Formula; Case; Theory; Remark; E(In at site) − E(In at mid-film), negative if favorable [eV per In]
wurtzite ZnO (0001) slab model (space group P63mc, 7 cation layers, no substrate); 2×2 cell, with 2 × (OH⁻ added on the positive face and H⁺ added on the negative face), doped with 1 In for Zn and 1 N for O per 36 Å² cell, dopants in the outermost cation layer at the polarization's negative face; PBEsol on r²SCAN+rVV10 geometries; the same calculation in r2SCAN+rVV10 missed its lab check; -1.029